[learned potential, on a structure that it relaxed and DFT didn't] Ge6HoMn6 (#191), (10-10)-oriented surface, slab: large: E_ads(N) from an ML potential on its own relaxed geometry without DFT relaxation = -1.29 eV, E_ads(O) from an ML potential on its own relaxed geometry without DFT relaxation = -1.34 eV, adsorption energy of N relative to that of O from a machine-learned potential, on a structure relaxed with that potential rather than DFT = 0.049 eV
[learned potential, on a structure that it relaxed and DFT didn't] AlMnPt (#194), (0001)-oriented surface, slab: large: E_ads(N) from an ML potential on its own relaxed geometry without DFT relaxation = -0.04 eV, E_ads(O) from an ML potential on its own relaxed geometry without DFT relaxation = -0.70 eV, adsorption energy of N relative to that of O from a machine-learned potential, on a structure relaxed with that potential rather than DFT = 0.67 eV
[learned potential, on a structure that it relaxed and DFT didn't] PrRh2Ge2 (I4/mmm), (001) surface: E_ads(N) from an ML potential on its own relaxed geometry without DFT relaxation = -0.78 eV, E_ads(O) from an ML potential on its own relaxed geometry without DFT relaxation = -1.40 eV, adsorption energy of N relative to that of O from a machine-learned potential, on a structure relaxed with that potential rather than DFT = 0.62 eV
[learned potential, on a structure that it relaxed and DFT didn't] Mn5Si2 (#92), (1 1 0)-oriented surface, slab: large: E_ads(N) from an ML potential on its own relaxed geometry without DFT relaxation = -0.85 eV, E_ads(O) from an ML potential on its own relaxed geometry without DFT relaxation = -1.36 eV, adsorption energy of N relative to that of O from a machine-learned potential, on a structure relaxed with that potential rather than DFT = 0.514 eV
[learned potential, on a structure that it relaxed and DFT didn't] Co7Fe9 (#221), (1 1 0)-oriented surface, slab: large: E_ads(N) from an ML potential on its own relaxed geometry without DFT relaxation = -0.67 eV, E_ads(O) from an ML potential on its own relaxed geometry without DFT relaxation = -0.72 eV, adsorption energy of N relative to that of O from a machine-learned potential, on a structure relaxed with that potential rather than DFT = 0.058 eV